Calculated properties

At the PBEsol level, the (101) facet of Pd2Pt3Fe5 [P4/mmm] (10.6 Å film) shows a near-Fermi-level density of states (DOS, window half-width ≈ 0.2 eV) of 0.807 states/eV per atom, a spin polarization around the Fermi energy of -52.91 % and a largest atomic spin magnetic moment of 3.073 Bohr magnetons.